Calculated properties

* tin arsenide [I4mm, tetragonal]: GGA-PBEsol N(E) within ~0.4 eV of E$_F$ 0.332 states/eV per atom
* Ni3Si [Pm-3m]: r²SCAN N(E) within ~0.4 eV of E$_F$ 0.608 states/eV per atom
* Ta4AlS8 [F-43m]: GGA-PBEsol N(E) within ~0.4 eV of E$_F$ 0.428 states/eV per atom, Voigt–Reuss–Hill shear modulus 40.03 GPa, Young's modulus E in the Hill approximation 105.6 GPa, elastic constant C$_{11}$ 147.0 GPa, elastic constant C$_{12}$ 72.25 GPa, elastic constant C$_{44}$ 41.90 GPa
* WC-type MoN [P-6m2], Sc substituting for Mo, 25% Sc: r²SCAN N(E) within ~0.4 eV of E$_F$ 0.269 states/eV per atom
* Ag4GaSn [C2/m]: r²SCAN N(E) within ~0.4 eV of E$_F$ 0.286 states/eV per atom
* Al7 Co1 Ni4 Pt2 [Pm, monoclinic]: TPSS N(E) within ~0.4 eV of E$_F$ 0.429 states/eV per atom, spin polarisation near the Fermi level -4.00 %, maximum atom-resolved spin moment 0.641 Bohr magnetons
* Ag2 Bi1 Sn1 Te4 [P2/m, monoclinic], neutral silver-on-tin antisite, 32-atom cell: HSE N(E) within ~0.4 eV of E$_F$ 0.292 states/eV per atom
* Ge6 Nb2 Ta1 [C222, orthorhombic]: WC N(E) within ~0.4 eV of E$_F$ 0.343 states/eV per atom
* B2 TiRu, beryllium dopant on a ruthenium site, 1 in 16: vdW-DF3-opt1 N(E) within ~0.4 eV of E$_F$ 0.349 states/eV per atom
* Ag1 Au1 In1 Pd1 [P4$_2$/mmc, tetragonal], neutral gold-on-indium antisite, 32-atom cell: r²SCAN N(E) within ~0.4 eV of E$_F$ 0.327 states/eV per atom
* Ru2 Ta1 Ti1 [Cmmm, orthorhombic], neutral ruthenium-site vacancy (8-fold site), 24-atom cell: r²SCAN N(E) within ~0.4 eV of E$_F$ 0.637 states/eV per atom
* Zr12AlIn5N6 [P-62m]: HSE N(E) within ~0.4 eV of E$_F$ 0.301 states/eV per atom
* Al1 Pd5 Ta1 [P4/mmm, tetragonal], vanadium dopant on a tantalum site, 1 in 4: GGA-PBEsol N(E) within ~0.4 eV of E$_F$ 0.276 states/eV per atom, spin polarisation near the Fermi level 48.77 %, net magnetic moment of the simulation cell (spin only) 1.46 Bohr magnetons, maximum atom-resolved spin moment 1.453 Bohr magnetons
* permingeatite (Cu$_3$SbSe$_4$), sodium dopant on a copper site (site 2 of 2), 1 in 12: r2SCAN+SOC N(E) within ~0.4 eV of E$_F$ 0.325 states/eV per atom
* TaW3S5Se3 [P3m1], Sb substituting for W (site 1 of 3), 1 in 9: HSE06+D3(BJ) N(E) within ~0.4 eV of E$_F$ 0.212 states/eV per atom
* Bi3Sb5P6Se2 [Cm]: GGA-PBEsol N(E) within ~0.4 eV of E$_F$ 0.349 states/eV per atom, energy of mixing ΔE$_{mix}$ (reference states: Bi$_4$P$_3$Se and Sb$_4$P$_3$Se, both in space group Pm) -0.640 meV/atom
* Y5Si3 [P63/mcm], Au substituting for Si, 1 in 12: HSE N(E) within ~0.4 eV of E$_F$ 0.510 states/eV per atom
* Al1 Ni2 O4 [I4$_1$/amd, tetragonal], neutral aluminum-site vacancy, 28-atom cell: r²SCAN N(E) within ~0.4 eV of E$_F$ 0.289 states/eV per atom, spin polarisation near the Fermi level 99.91 %, net magnetic moment of the simulation cell (spin only) 9 Bohr magnetons, maximum atom-resolved spin moment 1.042 Bohr magnetons
* Hf3 S1 Se3 Te2 [P3m1, trigonal], chlorine dopant on a sulfur site, 1 in 4: vdW-DF-cx N(E) within ~0.4 eV of E$_F$ 0.276 states/eV per atom
* Ti5NbC3N3 [P3m1], F substituting for N (site 3 of 3), 1 in 12: HSE N(E) within ~0.4 eV of E$_F$ 0.265 states/eV per atom
* In2 Pd1 Zr1 [P4/mmm, tetragonal]: SCAN+rVV10 N(E) within ~0.4 eV of E$_F$ 0.418 states/eV per atom
* Cu4Al3 [R-3]: TM N(E) within ~0.4 eV of E$_F$ 0.189 states/eV per atom
* As3 Au1 La2 Rh4 [P-4m2, tetragonal], neutral rhodium-site vacancy (site 2 of 3), 30-atom cell: GGA-PBEsol N(E) within ~0.4 eV of E$_F$ 0.581 states/eV per atom
* Ag4 Ga1 Zn8 [Pmm2, orthorhombic], cadmium dopant on a silver site (site 3 of 4), 25% Cd: GGA-PBEsol N(E) within ~0.4 eV of E$_F$ 0.266 states/eV per atom
* Al3 Cu2 Ni1 Zr3 [P31m, trigonal], silver dopant on a copper site, 1 in 6: DFT-LDA N(E) within ~0.4 eV of E$_F$ 0.606 states/eV per atom
* Co1 Fe1 Mn2 [I4/mmm, tetragonal], rhenium dopant on a manganese site, 1 in 16: GGA-PBEsol (remark: doubtful) N(E) within ~0.4 eV of E$_F$ 0.991 states/eV per atom, spin polarisation near the Fermi level -6.80 %, net magnetic moment of the simulation cell (spin only) 1.876 Bohr magnetons, maximum atom-resolved spin moment 2.028 Bohr magnetons
* C1 P3 S4 Y8 [R-3m, rhombohedral], neutral yttrium-site vacancy (next to 3 P and 3 S), 32-atom cell: HSE N(E) within ~0.4 eV of E$_F$ 0.163 states/eV per atom
* Cr1 Ir3 [Pm-3m, cubic]: r2SCAN+rVV10 N(E) within ~0.4 eV of E$_F$ 0.686 states/eV per atom, spin polarisation near the Fermi level 33.48 %, maximum atom-resolved spin moment 2.376 Bohr magnetons
* Ca1 Ge2 Ir2 [I4/mmm, tetragonal], neutral interstitial argon atom, 25-atom cell: HSE N(E) within ~0.4 eV of E$_F$ 0.225 states/eV per atom
* Cu1 Ga1 N2 Ti4 [P-6m2, hexagonal]: DFT-LDA N(E) within ~0.4 eV of E$_F$ 0.599 states/eV per atom
* Au3 Ge4 La2 Pd1 [C222, orthorhombic], copper dopant on a gold site (4-fold site), 1 in 9: GGA-PBEsol N(E) within ~0.4 eV of E$_F$ 0.424 states/eV per atom
* Al1 Te4 Zn2 [P-42m, tetragonal]: HSE N(E) within ~0.4 eV of E$_F$ 0.493 states/eV per atom